First-principles data

We ran DFT-HSE06 on sodium tantalum selenide (NaTaSe2) (space group P6_3/mmc, #194) and found that its magnetic moment is 0.0 μB/atom. When beryllium diiodide (space group Pna2_1, #33) is calculated with DFT-r2SCAN, the magnetic moment is 0.0 μB/atom. We ran rev-vdW-DF2 on hafnium carbide (Hf3C) (space group Immm, #71) and found that its magnetic moment is 0.0 μB/atom. When Ag2AuGe (space group Pmm2) is calculated with DFT-r2SCAN, the magnetic moment is 0.0 μB/atom. We ran DFT-r2SCAN on barium strontium zinc telluride (BaSrZnTe3) (space group Pnma, #62) and found that its magnetic moment is 0.0 μB/atom. We ran DFT-r2SCAN on zirconium nickel phosphide (Zr5Ni4P4) (space group I4/m, #87) and found that its magnetic moment is 0.0 μB/atom. We ran r²SCAN+U on barium manganese oxide (Ba4Mn3O10) (space group Cmce, #64) and found that its magnetic moment is 0.0 μB/atom. We ran DFT-r2SCAN on the V-Fe-Co compound VFe2Co (space group F-43m, #216) and found that its magnetic moment is 1.4 μB/atom. We ran rev-vdW-DF2 on silver bromide (Ag2Br) (space group Cmcm, #63) and found that its magnetic moment is 0.0 μB/atom. We ran r²SCAN+rVV10 on niobium lead telluride (Nb4Pb3Te) (space group P4/nmm, #129) and found that its magnetic moment is 0.0 μB/atom. We ran DFT-r2SCAN on silver magnesium fluoride (Ag2MgF8) (space group P2_1/c, #14) and found that its magnetic moment is 0.0 μB/atom. We ran r²SCAN+rVV10 on AuSbTe (space group P2_12_12_1, #19) and found that its magnetic moment is 0.0 μB/atom.